First-principles data

Crystal & Symmetry & System & Functional & Remark & Result \\
\hline
amorphous In-Ga-Zn oxide (In:Ga:Zn = 1:4:1) & - & Ga atom (bonded to 4 O; 3.43 Å from the defect) at interstitial H (charge +1; as a hydroxyl; nearest metals Ga at 2.5 Å, Ga at 2.5 Å, Ga at 2.7 Å, Ga at 2.7 Å and Ga at 2.8 Å) & LAK on r2SCAN geometries & such values missed their lab check; a learned potential made the glass & quadrupole coupling C_Q of ⁷¹Ga 16.7 MHz \\
clean W(110) surface & - & reaction Hf(MeCp)2Me(OMe) → C14H19HfO* + H* (by C-H scission; Hf(MeCp)2Me(OMe) = methoxo(methyl)bis(methylcyclopentadienyl)hafnium) at a full inhibitor layer of 3-hexyne (bound by hexyne → C6H9* + ½ H2; 3.4 per nm²), less one molecule per cell,, supercell area of 1.48 nm² & r2SCAN+rVV10 & not checked against measurements; an unconfirmed saddle & transition-state energy (relative to the separated reactants) 0.14 eV; activation barrier (from the adsorbed state) 1.11 eV; shift of the transition-state energy by the inhibitor (inhibited less uninhibited surface, each at its best site) 3.08 eV \\
CO adsorbed on the (100) facet of RuAl with Al as the terminating layer & - & - & rev-vdW-DF2 & - & zero-point energy change on adsorption 0.05 eV; net Bader charge on the adsorbate -0.51 e; work function change on adsorption (one adsorbate per 1.07 nm²) 0.24 eV; highest harmonic wavenumber of the adsorbate 1943 cm-1 \\
amorphous In-Zn oxide (In:Zn = 1:1) & - & O atom (neighbours Zn at 1.96 Å (which has 4 O), Zn at 2.08 Å (4 O), In at 2.19 Å (6 O), In at 2.30 Å (4 O); 3.78 Å from the defect) at an O vacancy (charge +1; the missing O was bonded to 1 In and 2 Zn; nearest metals Zn at 1.8 Å, In at 2.0 Å, Zn at 2.3 Å, Zn at 3.4 Å and Zn at 3.5 Å) & HSE06 on r2SCAN geometries & a learned potential made the glass; this form is never the stable one in HSE06 & net s spin on the atom (in its PAW sphere) 0.004 electrons; net p spin on the atom (in its PAW sphere) 0.052 electrons \\
unsupported (111) nanosheet comprising 5 cationic layers of orthorhombic Pca21-HfO₂ & - & P ∥ c, 5 H₂O(ads) per face, 45 Å² cell & LDA on r2SCAN+rVV10 geometries & not checked against measurements & energy of the crystal that it was cut from relative to the bulk monoclinic (P21/c) phase 48.6 meV per cation \\
monoclinic ordered Sc₀.₁₂₅Al₀.₈₇₅N & Cm, no. 8 & point defect C_N, ordered alloy, site 4b, coordination 3 Al + 1 Sc, mean host bond length 1.91 Å & r2SCAN & this charge state isn't settled & distance from the C atom to its nearest neighbour, Al (charge +1) 1.96 Å; displacement of the C atom from the lattice site (charge +1) 0.17 Å \\
free pair of neutral helium and oxygen atoms & - & energy: CM frame, scattering: classical, potential: repulsive part, state: lowest found & scalar-relativistic LDA & not checked against measurements & momentum-transfer cross section (at 100 eV) 0.541 Å²; momentum-transfer cross section (at 300 eV) 0.257 Å²; momentum-transfer cross section (at 1000 eV) 0.0830 Å²; momentum-transfer cross section (at 3000 eV) 0.0213 Å² \\
bare TiN(100) & - & MoCl5 adsorbed on a full inhibitor layer of pivalic acid (bound by tBuCOOH → C5H9O2* + ½ H2; 3.9 per nm²), 1.78 nm² cell & transition-state theory on r2SCAN+rVV10 & not checked against measurements; each molecule is taken to wait as the bound ion; the adsorbed precursor is ionized, so this holds only at about one per cell; the reference layer relaxed to a lower form; with estimated vibrations & Arrhenius activation energy of molecular desorption (400 °C) 1.48 eV; log10 of the prefactor of molecular desorption in s⁻¹ (400 °C) 16.8; log10 of the rate constant of molecular desorption in s⁻¹ (250 °C) 2.5; log10 of the rate constant of molecular desorption in s⁻¹ (400 °C) 5.7; log10 of the rate constant of molecular desorption in s⁻¹ (550 °C) 7.7 \\